DFT results

pristine Cu(100), surface Cu atom (bonded to 8 Cu, and to Cl and Mo of the adsorbate; level with the adsorbate-free surface's top heavy atom) beside intact adsorbed MoO2Cl2, coverage 0.99 per nm² by r2SCAN ΔSCF on r2SCAN+rVV10 geometries (remark: its lab check passed, but had no case like this; at best metastable, as a reacted form is lower) -> EB(Cu 2p3/2) (EF = 0, calibrated to one experimental line) 932.75 eV, Cu 2p3/2 binding energy shift relative to the substrate peak -0.05 eV, Cu 2p3/2 BE shift from the substrate line (initial-state part only) 0.00 eV, relaxation contribution to the Cu 2p3/2 chemical shift with respect to the substrate peak -0.05 eV